Simulation summary

With DD-PBE0 + transition-state theory with r2SCAN prefactors, we obtain for the chlorine-on-oxygen substitutional defect in InGaZnO$_{4}$ (amorphous, 270 K/ps cooling) (site mean) (remark: a learned potential made the glass; not checked against measurements; a lower hop is often missed; one hop doesn't show how mobile it is) a log10 of the lowest-barrier hop's rate per second (charge +1, Cl moves to another place, at 100 °C) of -11.3, a log10 of the lowest-barrier hop's rate per second (charge +1, Cl moves to another place, at 250 °C) of -4.2 and a log10 of the lowest-barrier hop's rate per second (charge +1, Cl moves to another place, at 400 °C) of -0.3.